When GB diffusion of As in the Σ5 (310)[001] symmetric tilt GB of fcc Rh is calculated with PBEsol (remark: the same calculation in r2SCAN missed its lab check; may depend on the cell's width), the E_m(As_i) along [001], interstitial or interstitialcy is 1.42 eV and the E_m(As_i) along [1-30], interstitial or interstitialcy is 1.72 eV.